Crystal  System  Theory  Remark  Bond dissociation energy (BDE) at 0 K [eV]
gas-phase dissociation TaCl5(py) → TaCl4(py) + Cl  py: pyridine  r²SCAN-D4//ωB97X-D3(BJ)  not checked against measurements  3.91
cleavage of the WCl4(OH)–Cl bond in gas-phase WCl5(OH)  -  r²SCAN-D4//ωB97X-D3(BJ)  not checked against measurements  2.44
cleavage of the Si(NH2)2–Cl bond in gas-phase SiCl(NH2)2  -  r²SCAN-D4//ωB97X-D3(BJ)  not checked against measurements  3.04
gas-phase dissociation MoEtCl → MoEt + Cl  -  CCSD(T)//ωB97X-D3(BJ)  not checked against measurements  4.43
the gas-phase dissociation ZrCl3(OSiH3) → ZrCl3 + SiH3O  -  PBE0-D3(BJ)//ωB97X-D3(BJ)  not checked against measurements  5.54
gas-phase dissociation WCp2 → WCp + Cp  -  PBE0-D3(BJ)//ωB97X-D3(BJ)  not checked against measurements; a ground state's spin is unsure; a structure keeps a stray imaginary mode  5.83
the gas-phase dissociation SiMeCl2 → SiMeCl + Cl  -  ωB97M-V//ωB97X-D3(BJ)  not checked against measurements  3.25
gas-phase dissociation In(hmds) → In + hmds  hmds: bis(trimethylsilyl)amido  ωB97M-V//ωB97X-D3(BJ)  not checked against measurements  3.50
cleavage of the CF3CH2–I bond in gas-phase CF3CH2I  parent molecule: 1,1,1-trifluoro-2-iodoethane  B2GP-PLYP-D3(BJ)//ωB97X-D3(BJ)  not checked against measurements  2.24
cleavage of the S(OH)2–O bond in gas-phase SO(OH)2  parent molecule: sulfurous acid  r²SCAN-D4//ωB97X-D3(BJ)  not checked against measurements  5.10
the gas-phase dissociation Si(NCO)2 → Si(NCO) + NCO  -  B2GP-PLYP-D3(BJ)//ωB97X-D3(BJ)  not checked against measurements  4.83
cleavage of the CF3CH–F bond in gas-phase CF3CHF  parent molecule: 1,2,2,2-tetrafluoroethyl radical  CCSD(T)//ωB97X-D3(BJ)  not checked against measurements  5.12
cleavage of the GeH2Cl–F bond in gas-phase GeH2FCl  -  r²SCAN-D4//ωB97X-D3(BJ)  not checked against measurements  5.30
cleavage of the Si(OSiH3)–F bond in gas-phase SiF(OSiH3)  -  ωB97M-V//ωB97X-D3(BJ)  not checked against measurements  6.62
gas-phase dissociation GaMe(NMe2)2 → GaMe(NMe2) + NMe2  -  B2GP-PLYP-D3(BJ)//ωB97X-D3(BJ)  not checked against measurements  3.24
bond scission in a free Ir(SiH3)(CO)4 molecule to form Ir(SiH3)(CO)3 and CO  -  r²SCAN-D4//ωB97X-D3(BJ)  not checked against measurements  1.41
the gas-phase dissociation Re(O)Me → ReMe + O  -  ωB97M-V//ωB97X-D3(BJ)  not checked against measurements; includes a large, rough spin-orbit shift  6.31
gas-phase dissociation AlH(iBu) → Al(iBu) + H  -  CCSD(T)//ωB97X-D3(BJ)  not checked against measurements  2.00
cleavage of the RuOCl–Cl bond in gas-phase RuOCl2  -  PBE0-D3(BJ)//ωB97X-D3(BJ)  not checked against measurements; a ground state's spin is unsure  3.46
cleavage of the SnBr–Cl bond in gas-phase SnClBr  -  ωB97M-V//ωB97X-D3(BJ)  not checked against measurements  3.87
bond scission in a free Ru(CO)4(NH3) molecule to form Ru(CO)3(NH3) and CO  -  ωB97M-V//ωB97X-D3(BJ)  not checked against measurements  1.11
gas-phase dissociation Zr(NH2)(NMe2)2 → Zr(NMe2)2 + NH2  -  ωB97M-V//ωB97X-D3(BJ)  not checked against measurements; a ground state's spin is unsure; spin-contaminated  4.43
gas-phase dissociation AlMe2(nBu) → AlMe2 + nBu  -  CCSD(T)//ωB97X-D3(BJ)  not checked against measurements  3.37
the gas-phase dissociation Cu(acac)(C2H4) → Cu(C2H4) + acac  acac: acetylacetonato  ωB97M-V//ωB97X-D3(BJ)  not checked against measurements  4.68
gas-phase dissociation PH2(OEt) → PH(OEt) + H  -  B2GP-PLYP-D3(BJ)//ωB97X-D3(BJ)  not checked against measurements  3.21
the gas-phase dissociation SiF(OH) → Si(OH) + F  -  B2GP-PLYP-D3(BJ)//ωB97X-D3(BJ)  not checked against measurements  6.47
the gas-phase dissociation ZrCl3(NSi2H6) → ZrCl2(NSi2H6) + Cl  -  ωB97M-V//ωB97X-D3(BJ)  not checked against measurements  4.97
cleavage of the TaF–H bond in gas-phase TaHF  -  B2GP-PLYP-D3(BJ)//ωB97X-D3(BJ)  not checked against measurements; a ground state's spin is unsure; spin-contaminated  2.74
cleavage of the WOF–F bond in gas-phase WOF2  -  CCSD(T)//ωB97X-D3(BJ)  not checked against measurements  6.12
gas-phase dissociation FeCpEt(CO) → FeEt(CO) + Cp  -  B2GP-PLYP-D3(BJ)//ωB97X-D3(BJ)  not checked against measurements; a ground state's spin is unsure; spin-contaminated  3.61
cleavage of the BH2(CO)–H bond in gas-phase BH3(CO)  -  PBE0-D3(BJ)//ωB97X-D3(BJ)  not checked against measurements  3.17
cleavage of the ZrCl2–F bond in gas-phase ZrFCl2  -  r²SCAN-D4//ωB97X-D3(BJ)  not checked against measurements  6.83